{"compound": "bare Co(0001)", "system": "surface Co atom (bonded to 9 Co, and to Si and Cl of the adsorbate; 0.1 Å above the adsorbate-free surface's top heavy atom) beside reacted SiHCl3 (split into Cl2Si (on Co), H (on Co) and Cl (on Co)), coverage 1.19 per nm²", "method": "RPBE ΔSCF on r²SCAN+rVV10 geometries", "remark": "its lab check passed, but had no case like this; its calibration, in a metal, may not carry over; other products may be lower; about the mean of a spin-split line", "Co 2p3/2 BE (vs. EF, one-point calibration to experiment) [eV]": 778.13}